transition-state theory on r²SCAN+rVV10 (no better than guessing on published processes) run on bare Cu(111) versus amorphous Si3N4 with 4.3 NH2 and 4.3 NH per nm², initial uptake of Si(NCO)4 with no inhibitor, precursor at 10 Pa (remark: this method missed its lab check on sticking probabilities; first steps on ideal surfaces, not a film's selectivity; one patch of a glass that a learned potential made; the limits are for a further step that takes 1 s or no time; the slab has a lower form; this approach missed its lab check on selectivity; uptake on Cu(111) may be too high) finished: lower limit of log10 of the uptake rate on Cu(111) over that on Si3N4 (350 °C) = -6.0, upper limit of log10 of the uptake rate on Cu(111) over that on Si3N4 (350 °C) = -4.2